Computed values

C2H12N6O6S2Zn (Fdd2, #43) / r2SCAN+rVV10 / mean Bader charge (Zn): 1.37 e / mean Bader charge (C): 1.85 e / mean Bader charge (O): -1.37 e / mean Bader charge (N): -1.33 e / mean Bader charge (H): 0.49 e / mean Bader charge (S): 2.59 e
Ce2Ge2In (P4/mbm, #127) / r²SCAN / unscreened plasma energy of free electrons: 2.05 eV / least unscreened plasma energy over polarisations: 1.48 eV / lowest plasmon: 14.01 eV / sunlight absorbed by an opaque piece: 46 % / daylight through a 10 nm film: 21 % / width of hyperbolic range: 0.00 eV
Ni2SbSc (P63/mmc, #194) / r²SCAN / electrons per atom (filled shells, Sb 5p): 3.8 / band centre from the Fermi level (filled shells, Sb 5p): -4.38 eV
BaCuSbSe3 (Pbam, #55) / r2SCAN+rVV10 / electrons per atom (filled shells, Sb 5p): 2.7 / electrons per atom (filled shells, Se 4p): 4.9 / band centre from the valence band top (filled shells, Se 4p): -2.79 eV
CrHf6Si2 (P-62m, #189) / r²SCAN / theoretical band gap: 0.00 eV
La2Pt3Zn2 (Cmcm, #63) / r²SCAN / width of hyperbolic range: 0.00 eV / mean interband ε2 from 800 to 2500 nm: 40
Ca3TeSe2 (Immm) / r2SCAN+rVV10 / bulk over shear modulus: 1.48 / longitudinal sound speed: 4.80 km/s / transverse sound speed: 2.86 km/s / mean sound speed: 3.17 km/s / Debye temperature: 311 K / minimum lattice thermal conductivity: 0.64 W/(m K)
TiSi (Cmcm) / r²SCAN / electrons per atom (filled shells, Ti 3d): 3.1 / band centre from the Fermi level (filled shells, Ti 3d): -2.06 eV / electrons per atom (filled shells, Si 3p): 3.0 / band centre from the Fermi level (filled shells, Si 3p): -4.08 eV
Ag9BaIn4 (I4/mcm, #140) / r²SCAN / field gradient Vzz (Ba): 0.20 ×10²¹ V/m² / field gradient's asymmetry (Ba): 0.00 / quadrupole coupling size (Ba): 1.14 MHz / highest NQR line (Ba): 0.568 MHz / field gradient Vzz (In): -5.21 ×10²¹ V/m² / field gradient's asymmetry (In): 0.14
Al2Hf4In5 (P2/m, #10) / r²SCAN / interband ε2 (0.5 eV): 38 / interband ε2 (0.75 eV): 32 / interband ε2 (1 eV): 38 / interband ε2 (1.25 eV): 36 / interband ε2 (1.5 eV): 29 / interband ε2 (2 eV): 26
LiN2U (I41/amd, #141) / r²SCAN / electrons per atom (filled shells, U 6d): 1.9 / band centre from the valence band top (filled shells, U 6d): -4.09 eV / electrons per atom (filled shells, U 5f): 2.6 / band centre from the valence band top (filled shells, U 5f): -1.87 eV / electrons per atom (filled shells, N 2p): 3.9 / band centre from the valence band top (filled shells, N 2p): -3.36 eV
AgAu5Ga2 (Immm) / r²SCAN / unscreened plasma energy of free electrons: 6.98 eV / least unscreened plasma energy over polarisations: 6.19 eV / lowest plasmon: 11.10 eV / plasmonic quality −ε1/ε2 at 633 nm: 1.3 / sunlight absorbed by an opaque piece: 25 % / daylight through a 10 nm film: 30 %